First-principles data

Ni4VW3O16 (space group P2) / r2SCAN meta-GGA / net magnetization: 0.29 μ_B/atom
La₇Cu₁₆SnO₃₂ (space group P1, triclinic) / HSE06 hybrid DFT (remark: the magnetic order is undecided) / net magnetization: 0.16 μ_B/atom
Ti₂Pt₂N (space group P-3m1, trigonal) / r2SCAN meta-GGA / net magnetization: 0.00 μ_B/atom
BC₉N₂ (space group Cm, monoclinic) / r2SCAN+rVV10 / net magnetization: 0.00 μ_B/atom